First-principles data

## C18H14O2S2 (space group P-1, no. 2)
r²SCAN+rVV10 shifted to the HSE06 gap results
RI (λ = 589 nm, close to the ac-plane normal): 0.64
principal refractive index at 589 nm (26° from a): 1.50
refractive index n for 589 nm light polarised at 27° to the c axis: 2.10

## KSb3O4Br2 (space group Amm2, no. 38)
r²SCAN shifted to the HSE06 gap results
na(589 nm): 2.42
nb(589 nm): 2.43
refractive index along the c axis at 589 nm: 2.25

## Sr2Ag3RuO6 (space group C2/m)
r²SCAN shifted to the HSE06 gap results
nb(589 nm): 2.51
principal refractive index at 589 nm (5° from a): 2.56
index of refraction at 589 nm almost perpendicular to the ab-plane: 2.80

## C14H8F6N2 (space group P2_1/c, no. 14)
r²SCAN+rVV10 shifted to the HSE06 gap results
principal refractive index at 589 nm (51° from a): 1.71
nb(589 nm): 1.94
refractive index n for 589 nm light polarised at 35° to the c axis: 2.04

## C6H8CdN6O6 (space group P21/c)
r²SCAN+rVV10 shifted to the HSE06 gap results
refractive index n for 589 nm light polarised at 21° to the c axis: 1.48
nb(589 nm): 1.77
principal refractive index at 589 nm (22° from a): 1.81

## AgAsF6 (silver hexafluoroarsenate) (space group R-3, no. 148)
r²SCAN shifted to the HSE06 gap results
refractive index for 589 nm light polarised normal to the c axis: 1.49
refractive index along the c axis at 589 nm: 1.50

## NiBiTlCl6 (space group P312, no. 149)
r²SCAN+U+rVV10 shifted to the HSE06 gap results
refractive index for 589 nm light polarised normal to the c axis: 2.03
refractive index along the c axis at 589 nm: 2.00

## δ-GeS2 (space group I41/acd)
r²SCAN+rVV10 shifted to the HSE06 gap results
refractive index for 589 nm light polarised normal to the c axis: 2.43
refractive index along the c axis at 589 nm: 2.40
observed: GeS2 (amorphous): refractive index 2.1635 (at 532 nm), refractive index 2.2 (at 589 nm)

## C16H18Br2N2NiO2S4 (space group P-1, no. 2)
r²SCAN+rVV10 shifted to the HSE06 gap results
refractive index n for 589 nm light polarised at 42° to the c axis: 1.78
589 nm refractive index along an indicatrix axis inclined at 15° to b: 1.82
principal refractive index at 589 nm (33° from a): 2.05

## PbRb3Ge2Cl9 (space group P-3m1, no. 164)
r²SCAN shifted to the HSE06 gap with spin–orbit coupling results
refractive index for 589 nm light polarised normal to the c axis: 2.49
refractive index along the c axis at 589 nm: 2.55

## MnTlBr3 (space group Pnma, no. 62)
r²SCAN+U+rVV10 shifted to the HSE06 gap results
na(589 nm): 2.21
nb(589 nm): 2.20
refractive index along the c axis at 589 nm: 2.20

## Cd3NaRbO4 (space group Cm, no. 8)
r²SCAN shifted to the HSE06 gap results
nb(589 nm): 2.25
refractive index n for 589 nm light polarised at 26° to the c axis: 2.29
principal refractive index at 589 nm (19° from a): 2.40